DFT results

Calculations on a neutral silicon vacancy defect (5-fold site) in BaPtSi3 in I4mm, No. 107 (25-atom host supercell) with r2SCAN yield a near-Fermi-level density of states (DOS, window half-width ≈ 0.4 eV) of 0.309 states/eV per atom. With r2SCAN, we obtain for Li2RhPtGa4 in R-3m (under +2% of biaxial strain in the (0001) plane ({111} on the underlying cubic axes)) a near-Fermi-level density of states (DOS, window half-width ≈ 0.4 eV) of 0.318 states/eV per atom.